First-principles data

interstitial Ag in amorphous TaC, starting positions at the largest voids, after relaxation, mean over sites
functional: PBEsol on r2SCAN geometries
remark: not checked against measurements; a learned potential made the glass; the glass settled further at some sites
dissolution energy relative to bulk Ag: 0.59 eV

gaseous GaCl2(SMe), name: dichloro(methanethiolato)gallium
functional: B2GP-PLYP-D3(BJ)//ωB97X-D3(BJ)
remark: not checked against measurements
vertical ionization potential: 9.78 eV
IE_ad: 9.36 eV
VEA: 0.08 eV
EA_ad: 1.45 eV
anion VDE: 2.64 eV

Ruddlesden-Popper Ca3Ti2O7, stress-free, space group Cmc21, the ideal Ruddlesden-Popper cell's axes a ≤ b
functional: r2SCAN+rVV10
remark: not checked against measurements; from finite fields, so perhaps 2-3% low
a-axis high-frequency permittivity ε_∞: 4.94
ε^∞_bb: 4.94
clamped-ion dielectric constant in the c direction: 4.78

isolated neutral He–Sc atom pair, lowest-energy state found, classical scattering from the repulsive branch, as a function of c.m. collision energy
functional: scalar-relativistic ωB97M-V
remark: not checked against measurements
transport cross section at 100 eV: 1.28 Å²
transport cross section at 300 eV: 0.580 Å²
transport cross section at 1000 eV: 0.211 Å²
transport cross section at 3000 eV: 0.0647 Å²

amorphous Al2O3 with 7.2 OH per nm², etch step *Al + *OH + HF(g) + H2O(g) → *Al-F + H2O(g) + H2O(g) (HF turning OH into H2O, with H2O as the proton's relay), 1.11 nm² cell
functional: RPBE//r2SCAN+rVV10
remark: not checked against measurements; a lower path may exist; one patch of a glass that a learned potential made; the surface is metastable, as it has a lower form
E(TS) − E(adsorbed state): 0.36 eV
energy of the transition state relative to the isolated reactants: -0.37 eV
backward barrier from the adsorbed product state: 0.28 eV

freestanding (111)-oriented monoclinic ZrO2 (P21/c) thin film with a thickness of 5 cation layers, HCl coverage of 1 per 49 Å² on each side
functional: r2SCAN+rVV10
remark: not checked against measurements
average cation Bader charge in cation layer 1 from the surface (averaged over both surfaces): 2.65 e
average cation Bader charge in cation layer 2 from the surface (averaged over both surfaces): 2.67 e
average cation Bader charge in cation layer 3 from the surface (averaged over both surfaces): 2.67 e

gaseous Nb(OEt)2, name: diethoxoniobium
functional: PBE0-D3(BJ)//ωB97X-D3(BJ)
remark: the doublet is spin-contaminated, so the true gap may differ much
ΔE_el(quartet → doublet): 0.55 eV

gas-phase dissociative electron attachment e⁻ + Se(SiMe3) → Se⁻ + SiMe3
functional: B2GP-PLYP-D3(BJ)//ωB97X-D3(BJ)
remark: not checked against measurements
E_th (thermochemical, 0 K): 1.49 eV